DFT results

According to r²SCAN+D3(BJ), Al₂MgTe₄ [R3̄m, no. 166] has an E_f of -0.65 eV/atom.

According to LAK, InMgPt₂ [I4/mmm, no. 139] ((001)-plane biaxial strain: -3%) has a density of states within about 0.2 eV of the Fermi energy of 0.201 states/eV per atom and a ⟨vF⟩ of 12.23 10⁵ m/s.

According to PBEsol, NiSiTa [F4̄3m, no. 216] ((001)-plane biaxial strain: +1%) has a volume per atom of 14.9 Å^3/atom.

According to PBEsol+DMFT, CoO₆PbRu [P312, no. 149] (under 4 GPa) has a largest persistent d-electron local moment in the paramagnet of 2.270 μB and a highest instantaneous on-site magnetic moment of the d electrons of 2.617 μB.

At the MACE-MPA-0 (machine-learned potential) level, CaGe₄O₉ [C2, no. 5] ((010)-plane biaxial strain: -1%) shows a strain energy Es of 1.667 meV per atom and an avg. in-plane stress (+ = tension) of -2.131 GPa.

According to r²SCAN, AuBaO₄ [P1̄, no. 2] has an E_f of -1.10 eV/atom.

At the r²SCAN level, CuNiTi₄ [P4/mmm, no. 123] shows a lattice constant a of 2.959 Å, a length of lattice vector c of 10.16 Å, a mass density of 5.853 g/cm^3 and a mean nearest-neighbor separation of 2.645 Å.

According to r²SCAN, Ge₂Si₅Sn [Pmm2, no. 25] ((100)-plane biaxial strain: -2.4%) has a longest center-to-vertex distance in the Ge coordination polyhedron of 2.402 Å and a strain along the (100) plane normal of 1.306 %.

At the PBEsol level, Ag₂Cu₃Mo₃ [Amm2, no. 38] (using the Mo₃Rh₂Cu₃ cell parameters) shows a density of states within about 0.2 eV of the Fermi energy of 0.574 states/eV per atom.

At the PET-OMat-S (machine-learned potential) level, CdPdRhSc [F4̄3m, no. 216] (using the ScRhNiCd cell parameters) shows a lowest ω_opt(Γ) (< 0 if imaginary) of 152.3 cm^-1.

At the r²SCAN level, CuMgSc [Cmcm, no. 63] shows a mass density of 4.044 g/cm^3, a mean nearest-neighbor separation of 2.759 Å, a lattice constant a of 4.701 Å, a b-axis lattice constant of 8.144 Å, a length of lattice vector c of 5.698 Å and a mean bond length between the Cu site and its 9 nearest neighbours of 2.900 Å.

At the SCAN level, Ru2SiP [P4/mmm] shows a density of states within about 0.2 eV of the Fermi energy of 0.444 states/eV per atom.

At the r²SCAN level, N₅Nb₂Ru₂Ti [P3m1, no. 156] shows a density of states within about 0.2 eV of the Fermi energy of 0.583 states/eV per atom.

At the OFR2 level, Ge₂Si₃Sn₃ [P3m1, no. 156] (under 1.5 GPa) shows a volume per atom of 25.0 Å^3/atom.

At the r²SCAN level, Cd₂GeN₄Sn [I4̄, no. 82] shows a mass density of 6.856 g/cm^3, a mean nearest-neighbor separation of 1.992 Å, a lattice constant a of 4.996 Å, a length of lattice vector c of 9.163 Å and a mean bond length between the Cd site and its 4 nearest neighbours of 2.269 Å.

According to HSE06, MoNb₂TaV₂ [Cmmm, no. 65] has a lowest ω_opt(Γ) (< 0 if imaginary) of 39.92 cm^-1.